With r2SCAN, we obtain for Co4ZrCaP4 [P4/mmm] a principal component of the electric field gradient at the calcium site of -0.72 ×10²¹ V/m², an electric field gradient asymmetry η at the calcium nucleus of 0.00, an abs(CQ) for Ca of 0.714 MHz, a highest ν_NQR(Ca) of 0.153 MHz, a principal component of the electric field gradient at the zirconium site of -4.07 ×10²¹ V/m² and an electric field gradient asymmetry η at the zirconium nucleus of 0.00. Calculations on Ag2Na [Fd-3m] with r2SCAN yield an ε″ (interband, 3 eV) of 2.3 and an ε″ (interband, 5 eV) of 2.3. With r²SCAN+rVV10, we obtain for La3YSb4 [Cmmm] a shear modulus of 34.7 GPa, a Young modulus of 86.9 GPa, a Poisson coefficient of 0.25, a theoretical density of 6.15 g/cc, a modulus of hydrostatic compression of 58.9 GPa and a universal elastic anisotropy index of 1.4. Calculations on AlBiO3 [C2/c] with r²SCAN with spin–orbit coupling yield a band gap Eg including spin-orbit coupling (r2SCAN) of 2.42 eV. Calculations on nickel orthotellurate [P21/c] with r²SCAN+U yield a magnitude of the spin contribution to the nickel magnetic moment in the presence of SOC of 1.68 Bohr magnetons. Calculations on Ag5AsS5 [C2/m] with r2SCAN yield an unscreened Drude ħω_p of 3.62 eV, an unscreened plasma energy (minimum over polarisation directions) of 3.01 eV, a ħω of the lowest plasmon of 17.00 eV, a solar absorptivity of the opaque material of 55 %, a visible light transmittance of a 10 nm film of 43 % and a width of the energy range where the principal components of Re ε differ in sign of 0.00 eV. With r2SCAN, we obtain for ordered Sr0.5Ca0.5Au2 [P6/mmm] a principal component of the electric field gradient at the strontium site of -0.97 ×10²¹ V/m², an electric field gradient asymmetry η at the strontium nucleus of 0.00, an abs(CQ) for Sr of 7.15 MHz, a highest ν_NQR(Sr) of 1.19 MHz, a principal component of the electric field gradient at the calcium site of 0.70 ×10²¹ V/m² and an electric field gradient asymmetry η at the calcium nucleus of 0.00. Calculations on Ir2Y2Si [C2/c] with r2SCAN yield a CIE L* of 72, a color coordinate a* of 6, a color parameter b* of 1 and a C* of 6. Calculations on Pd9Sn2Te [P4/mmm] with r2SCAN yield an ε1 at 633 nm of -6.4 and an imaginary part of the dielectric constant at a wavelength of 633 nm of 31. Calculations on Cu2Pt2Y [I4/mmm] with r2SCAN yield a shear modulus of 34.1 GPa, a Young modulus of 94.6 GPa, a Poisson coefficient of 0.39, a theoretical density of 11.7 g/cc, a modulus of hydrostatic compression of 138 GPa and a universal elastic anisotropy index of 0.30. With r2SCAN, we obtain for Ag4InP10 [R3m] a shear modulus of 27.7 GPa, a Young modulus of 73.1 GPa, a Poisson coefficient of 0.32, a theoretical density of 4.69 g/cc, a modulus of hydrostatic compression of 67.9 GPa and a universal elastic anisotropy index of 1.2. Calculations on PdCuCl6 [C2/m] with r²SCAN+U+rVV10 yield a formation energy per atom of -0.56 eV/atom. Calculations on CoFeBaAs2 [I-4m2] with r2SCAN yield a theoretical density of 6.43 g/cc. Calculations on TiAgLaO4 [P4/nmm] with r2SCAN yield a mean Ag Bader volume of 18.6 Å^3, a mean La Bader volume of 17.3 Å^3, a mean Ti Bader volume of 7.1 Å^3 and a mean O Bader volume of 12.6 Å^3. Calculations on Pt8La2Si [Amm2] with r2SCAN yield a principal component of the electric field gradient at the lanthanum site of 5.44 ×10²¹ V/m², an electric field gradient asymmetry η at the lanthanum nucleus of 0.11, an abs(CQ) for La of 27.1 MHz, a highest ν_NQR(La) of 5.80 MHz, a principal component of the electric field gradient at the silicon site of 2.82 ×10²¹ V/m² and an electric field gradient asymmetry η at the silicon nucleus of 0.84. With r2SCAN, we obtain for SnAl4Zn3Ba2 [P-4m2] an ε″ (interband, 0.5 eV) of 59, an ε″ (interband, 0.75 eV) of 37, an ε″ (interband, 1 eV) of 20, an ε″ (interband, 1.25 eV) of 17, an ε″ (interband, 1.5 eV) of 21 and an ε″ (interband, 2 eV) of 25. Calculations on InZnY [P63mc] with r2SCAN yield an intraband plasma frequency of 2.36 eV, an rms band velocity at the Fermi level of 6.08 ×10⁵ m/s, a figure of merit ρ0λ of 55.5 ×10⁻¹⁶ Ω m², a lowest plasma frequency ωp of 1.55 eV, a largest intraband plasma frequency of 2.67 eV and a figure of merit ρλ along the optimal transport axis of 44.0 ×10⁻¹⁶ Ω m². With r²SCAN+rVV10, we obtain for W3MoTe4Se4 [P3m1] a stiffness coefficient c11 of 168 GPa, a stiffness coefficient c12 of 34.6 GPa, a stiffness coefficient c13 of 11.3 GPa, a stiffness coefficient c33 of 47.0 GPa, a stiffness coefficient c44 of 17.2 GPa and a stiffness coefficient c14 of 0.0 GPa. With r²SCAN+rVV10, we obtain for HoPm2Rb3Se6 [C2/m] an effective mass of holes in the a direction of 0.53 mₑ, a hole eff. mass (b direction) of 0.54 mₑ and an effective hole mass along the ab-plane normal of 3.3 mₑ. With r2SCAN, we obtain for ordered SrZnSn0.5Si0.5 [P-6m2] an intraband plasma frequency of 1.83 eV, an rms band velocity at the Fermi level of 3.74 ×10⁵ m/s, a figure of merit ρ0λ of 67.4 ×10⁻¹⁶ Ω m², a lowest plasma frequency ωp of 0.83 eV, a largest intraband plasma frequency of 2.17 eV and a figure of merit ρλ along the optimal transport axis of 50.4 ×10⁻¹⁶ Ω m². With r2SCAN, we obtain for RhZrGe [P-62m] a DOS(EF) of 0.16 per eV per atom. Calculations on Zn5AuBa6 [Cmmm] with r2SCAN yield a stiffness coefficient c11 of 45.6 GPa, a stiffness coefficient c12 of 13.0 GPa, a stiffness coefficient c13 of 16.7 GPa, a stiffness coefficient c22 of 44.9 GPa, a stiffness coefficient c23 of 16.5 GPa and a stiffness coefficient c33 of 40.6 GPa. With r²SCAN+rVV10, we obtain for CeLa3Tl4S8 [R-3m] a net magnetization of 0.025 T. With r2SCAN, we obtain for KNiAu3C6N6 [P312] a linear pressure coefficient of Eg of -342 meV/GPa, a computed hydrostatic deformation potential of the gap (dE_g/dlnV) of 6.24 eV, a computed change in the smallest direct energy gap per unit volumetric strain of 6.24 eV, a log-log slope of magnetic moment versus volume of 0.03 and a modulus of hydrostatic compression of 18.2 GPa. Calculations on beta-sodium aluminate with r²SCAN with spin–orbit coupling yield a VB spin splitting of 0.00 meV and a conduction-band spin splitting of 0.00 meV. With r2SCAN, we obtain for RuFe2Mn [F-43m] an average net Bader charge per Mn atom of 0.52 e, an average net Bader charge per Fe atom of 0.19 e and an average net Bader charge per Ru atom of -0.90 e. Calculations on Cr5MnSi2 [P-4m2] with r2SCAN yield an incompressibility of 133 GPa. Calculations on Sc11Ir4In9 [Cmmm] with r2SCAN yield a V/N of 20.7 Å³/atom. With r2SCAN, we obtain for CsS2AtO8 [C2/m] a principal component of the electric field gradient at the cesium site of -2.13 ×10²¹ V/m², an electric field gradient asymmetry η at the cesium nucleus of 0.17, an abs(CQ) for Cs of 0.176 MHz, a highest ν_NQR(Cs) of 0.038 MHz, a principal component of the electric field gradient at the sulfur site of -5.29 ×10²¹ V/m² and an electric field gradient asymmetry η at the sulfur nucleus of 0.43. With r2SCAN, we obtain for Ru5TaY2Si2 [P4/mbm] an ε1 at 633 nm of 17 and an imaginary part of the dielectric constant at a wavelength of 633 nm of 17. With r2SCAN, we obtain for antimony trioxide [P21/c] an E_hull of 18 meV per atom, a cohesion energy of 4.11 eV/atom, a theoretical density of 5.30 g/cc and a formation energy per atom including spin-orbit coupling of -1.374 eV/atom. In the lab, Sb2O3 (phase not stated) shows a cohesive energy of 4.14 eV per atom (heats of formation) and a density of 5.67 g/cm³ (printed as specific gravity). In the lab, Sb4O6 (senarmontite, cubic, Fd-3m) shows a formation enthalpy of -336.8 kcal/mol (298 K). With r²SCAN+rVV10, we obtain for CsZr2Cl7 [P21/m] a Zr–Cl nearest-neighbor distance of 2.40 Å and a Cs–Cl nearest-neighbor distance of 3.56 Å.